Within r²SCAN+rVV10, Mn7InN2 (P4/mmm, No. 123) is found to have a shear modulus G of 74 GPa and an elastic modulus of 182 GPa.

Mg2CdZnSe4 (I-42m) was studied in DD-r²SCANH with spin-orbit coupling, where its calculated E_gap equals 3.19 eV.

Sr7ZnW16O48 (Cm) was studied in r²SCAN+U, where its magnetic moment equals 0.00 μB per atom.

Interstitial helium (He_{i}) in Zr2Ti2GaC3 (P63/mmc, No. 194) was studied in DFT (r2SCAN), where its single-atom helium binding energy in the host equals -2.32 eV, its relaxation volume Ω_rel of an interstitial helium atom equals 7.2 Å³ and its change in the cell's net magnetic moment due to a single helium interstitial equals 0.00 μ_B.

Within DFT-PBEsol, TiTa3Nb2 (Cmmm, No. 65) is found to have a ΔEf of 0.03 eV atom⁻¹.

Within DFT (r2SCAN), Sr24MnHf3O32 (Pm-3m, No. 221) is found to have a volume per atom of 17.1 Å³ per atom.

Within r²SCAN+rVV10, SrCd11Zn4Se16 (I-42m, No. 121) is found to have a volume per atom of 27.4 Å³ per atom.

Within r²SCAN+U, Mg2MoO4 (P4122, No. 91) is found to have a calculated Eg^dir of 1.79 eV and a calculated band gap in the presence of spin-orbit coupling of 1.74 eV.

Within DFT (r2SCAN), TiMo2AlC2 (P63/mmc, No. 194) is found to have a magnetic moment of 0.00 μB per atom.

Within RPBE, Ca5Zn3 (102) (I4/mcm, No. 140) (slab: large) is found to have a H adsorption energy (RPBE) of -0.64 eV.

Within DFT (r2SCAN), interstitial Si in Pd6Al5 (Immm) (remark: sensitive to the k-mesh) is found to have a single-atom silicon binding energy in the host of 0.35 eV.

Within DFT (r2SCAN), a neutral molybdenum vacancy (Vac_{Mo}) in V3MoO6 (R32, No. 155) is found to have a total magnetic moment change ΔM upon vacancy formation of 0.00 μ_B.